{"formula": "CuAgLa2(1 0 0) surface", "sg": "Pmn21", "case": "4.7 Å thick film", "xc": "BLYP", "density of states within about 0.2 eV of the Fermi level [states/eV per atom]": 1.275}
{"formula": "CuPbF6", "sg": "R-3", "xc": "MS-PBEl", "density of states within about 0.2 eV of the Fermi level [states/eV per atom]": 0.329, "spin polarisation near the Fermi level [%]": -98.32, "largest spin moment on one atom [μB]": 0.854}
{"formula": "InCo4S8(0 0 1) surface", "sg": "F-43m", "case": "4.8 Å thick film", "xc": "GGA-PBEsol", "density of states within about 0.2 eV of the Fermi level [states/eV per atom]": 0.460, "spin polarisation near the Fermi level [%]": -38.68, "largest spin moment on one atom [μB]": 0.636}
{"formula": "Cr4V5(1 1 0) surface", "sg": "I4/mmm", "case": "18.4 Å thick film", "xc": "HSE06", "density of states within about 0.2 eV of the Fermi level [states/eV per atom]": 0.682}
{"formula": "Nb2Ru6B", "sg": "Fm-3m", "case": "(111) surface, 9.1 Å film", "xc": "HSE12", "density of states within about 0.2 eV of the Fermi level [states/eV per atom]": 0.418}
{"formula": "Zn2Pd6B(1 1 1) surface", "sg": "Fm-3m", "case": "18.3 Å thick film", "xc": "r²SCAN", "density of states within about 0.2 eV of the Fermi level [states/eV per atom]": 0.245}
{"formula": "AuPdSrAs2(1 0 0) surface", "sg": "P4/nmm", "case": "8.9 Å thick film", "xc": "r²SCAN", "density of states within about 0.2 eV of the Fermi level [states/eV per atom]": 0.379}
{"formula": "Ba8La", "sg": "I4/mmm", "case": "(100) surface, 19.0 Å film", "xc": "WC", "density of states within about 0.2 eV of the Fermi level [states/eV per atom]": 1.369}